DFT results

compound & space group & theory & ΔEf [eV per atom] \\
\hline
CaRuO4 & P-1 & r²SCAN & -1.81 \\